Simulation summary

GGA-PBE gives the (010) facet of TaNbSe₃ (P2₁/m, monoclinic) (film 5.2 angstroms in thickness) a mean distance to the nearest neighbour of 2.535 Å, a distance between the film's outermost nuclei of 4.423 Å and a shortest distance between two atoms of 2.478 Å.

r2SCAN meta-GGA gives the (11-20) surface of HfZr2S6 (P-3m1) (4.7 Å film) a mean distance to the nearest neighbour of 2.481 Å, a distance between the film's outermost nuclei of 2.742 Å and a shortest distance between two atoms of 2.469 Å.

GGA-PBE predicts that a (010) thin film of ordered Hf₀.₅Ti₀.₅Si (ca. 10 Å thick, in the ordered crystal's own setting, outermost Hf sites occupied by Zr) has a mean distance to the nearest neighbour of 2.519 Å, a height between the outermost atoms of 9.313 Å and a distance from a replaced site to the nearest atom of the rest of the film of 2.594 Å.

GGA-PBE predicts that the (100) surface of HfTiN (Pmn21) (7.9 Å film) has a mean distance to the nearest neighbour of 2.064 Å, a distance between the film's outermost nuclei of 6.223 Å and a shortest distance between two atoms of 1.938 Å.

GGA-PBE predicts that the (100) surface of Fe3Co2Pt (P2/m) (6.3 Å film) has a mean distance to the nearest neighbour of 2.438 Å, a distance between the film's outermost nuclei of 4.206 Å and a shortest distance between two atoms of 2.346 Å.

PBE+D3(BJ) predicts that a two-dimensional (2D) nanosheet of InGaSSe (R3m, rhombohedral) (3L) has a mean distance to the nearest neighbour of 2.508 Å, a height between the outermost atoms of 21.03 Å and a mean spacing of the layers of 8.006 Å.

GGA-PBE predicts that the (11-20) surface of La2ScAlO6 (R-3) (11.2 Å film) has a mean distance to the nearest neighbour of 2.019 Å, a distance between the film's outermost nuclei of 10.38 Å and a shortest distance between two atoms of 1.833 Å.

GGA-PBEsol predicts that the (110) facet of CoGe (cobalt monogermanide) (Pm3̄m, cubic) (film 12.2 angstroms in thickness) has a mean distance to the nearest neighbour of 2.425 Å, a distance between the film's outermost nuclei of 10.48 Å and a shortest distance between two atoms of 2.339 Å.

r2SCAN+D3(BJ) gives a two-dimensional (2D) nanosheet of WMoSe₃Te (C2/m, monoclinic) (2L) a mean distance to the nearest neighbour of 2.559 Å, a height between the outermost atoms of 10.24 Å and a mean spacing of the layers of 6.564 Å.

GGA-PBEsol gives the (110) surface of CdO (Fm-3m) (6.7 Å film) a mean distance to the nearest neighbour of 2.251 Å, a distance between the film's outermost nuclei of 4.833 Å and a shortest distance between two atoms of 2.242 Å.

GGA-PBEsol predicts that the (112̄0) facet of Li₄CaMgSi₂ (R3m, rhombohedral) (film 4.5 angstroms in thickness) has a mean distance to the nearest neighbour of 2.655 Å, a distance between the film's outermost nuclei of 2.629 Å and a shortest distance between two atoms of 2.571 Å.

GGA-PBEsol predicts that the (100) facet of Hf₃Ge₂ (P4/mbm, tetragonal) (film 10.6 angstroms in thickness) has a mean distance to the nearest neighbour of 2.680 Å, a distance between the film's outermost nuclei of 9.204 Å and a shortest distance between two atoms of 2.587 Å.

GGA-PBE gives the (100) facet of YAlGe (Cmcm, orthorhombic) (film 8.1 angstroms in thickness) a mean distance to the nearest neighbour of 2.772 Å, a distance between the film's outermost nuclei of 6.141 Å and a shortest distance between two atoms of 2.688 Å.

GGA-PBEsol predicts that the (001) facet of Cs₂O (cesium oxide) (Pnnm, orthorhombic) (film 4.2 angstroms in thickness) has a mean distance to the nearest neighbour of 2.730 Å, a distance between the film's outermost nuclei of 2.676 Å and a shortest distance between two atoms of 2.730 Å.

GGA-PBE gives the (11-20) surface of MnCu (R-3m) (5.1 Å film) (remark: not the ground state) a mean distance to the nearest neighbour of 2.515 Å, a distance between the film's outermost nuclei of 4.197 Å and a shortest distance between two atoms of 2.453 Å.

PBE+D3(BJ) gives a two-dimensional (2D) nanosheet of ordered InTe₀.₅Se₀.₅ (Cm, monoclinic) (2L) a mean distance to the nearest neighbour of 2.726 Å, a height between the outermost atoms of 14.31 Å and a mean spacing of the layers of 8.579 Å.